crystal & symmetry & case & theory & remark & result \\
\hline
FeC$_{2}$N$_{2}$S$_{2}$ & C2/m, No. 12 & +1.5% uniaxial deformation along [100], cell otherwise fixed & HISS & not the ground state & magnetization M 0.6 μ_B/atom \\
Cd$_{6}$S$_{5}$Se & P31m, No. 157 & - & r2SCAN & - & CBM effective mass 0.15 m_0 \\
Hf$_{2}$Sn & I4/mcm, No. 140 & fixed Hf$_{2}$Ge cell & PBEsol & - & c-axis resistivity–mean free path product 14.28 10⁻¹⁶ Ω m² \\
Ag2InBSe4 & I-4 & - & mTASK & - & CBM effective mass 0.15 m_0 \\
AuCoO$_{2}$ & R$\bar{3}$m, No. 166 & - & LDA & - & calculated E$_{g}$ 0.0 eV \\
La$_{5}$YSnSiC$_{2}$ & Immm, No. 71 & - & vdW-DF3-opt1 & doubtful: the cell and its end members may not have kept one structure & alloy formation enthalpy from the Fm$\bar{3}$m parent compounds Y$_{6}$SnSiC$_{2}$ and La$_{6}$SnSiC$_{2}$ 13.88 meV/atom \\
TaTiN$_{2}$ & Pmn2$_{1}$, No. 31 & - & HSE06 & - & D(E) averaged from about 0.2 eV below to about 0.2 eV above E$_{F}$ 0.342 states/eV per atom \\
tetragonal lanthanum niobate & - & uniaxial strain ∥ [001]: -3% & r2SCAN & - & energy relative to the unstrained structure 5.505 meV/atom; σ$_{uniaxial}$ (tensile > 0) -4.194 GPa \\
SnSi$_{7}$ & I$\bar{4}$2m, No. 121 & - & r2SCAN & - & average volume per atom 22 Å³/atom \\
TaSbV$_{2}$O$_{10}$ & Amm2, No. 38 & - & GW (G0W0@r2SCAN) & - & calculated E$_{g}$ 3.3 eV \\
Ga3AlP4 & Pmm2 & - & BEEF-vdW & - & calculated E$_{g}$ 1.7 eV \\
TiNbAl & P63/mmc & - & OFR2 & - & D(E) averaged from about 0.2 eV below to about 0.2 eV above E$_{F}$ 0.445 states/eV per atom \\
Sb$_{2}$S$_{3}$ (antimony trisulfide) & P2$_{1}$/c, No. 14 & under biaxial strain of -0.8% in the (010) plane & rVV10 & - & lowest zone-center optical phonon frequency (negative if imaginary) 25.16 cm⁻¹ \\
Zr$_{6}$GaSi & P$\bar{6}$m2, No. 187 & - & LDA & doubtful: it includes the strain energy of another functional's geometry & formation energy from the elements -0.4 eV per atom \\
Mo3In & P4/mmm & - & r2SCAN & - & ρ$_{calc}$ 9.826 g/cc; mean nearest-neighbour distance 2.746 angstrom; a-axis length 3.330 angstrom; unit-cell edge length c 6.137 angstrom; average first-shell bond length around the Mo site 2.860 angstrom \\
K$_{2}$Li$_{2}$SeTe & P4mm, No. 99 & +2.4% uniaxial deformation along [110], cell otherwise fixed & PBEsol & - & lowest zone-center optical phonon frequency (negative if imaginary) 77.89 cm⁻¹; average ε$_{∞}$ 4.372; orientationally averaged refractive index in the long-wavelength limit 2.091 \\